| formula | space group | functional | remark | result |
|---|---|---|---|---|
| LaGaO<sub>3</sub> (001)/GdScO<sub>3</sub> (100) heterostructure | - | r²SCAN+rVV10 with HSE06 band edges | 4f levels left out | band offset VBM(film) − VBM(substrate) -0.122 eV; band offset CBM(film) − CBM(substrate) -0.901 eV |
| MgF<sub>2</sub> (101)/PtF<sub>4</sub> (110) heterostructure, coincidence cell 3 | - | r²SCAN+rVV10 with HSE06 band edges | - | band offset VBM(film) − VBM(substrate) -1.68 eV; band offset CBM(film) − CBM(substrate) 4.65 eV |
| GaIrTi<sub>6</sub>(321) surface | Pm-3, #200 | PBEsol | - | specific surface energy 2.25 J m⁻² |
| Pt(001) on SrHfO3(001) (orthorhombic perovskite structure) | - | r²SCAN+rVV10 with HSE06 band edges | - | electron Schottky barrier 2.67 eV |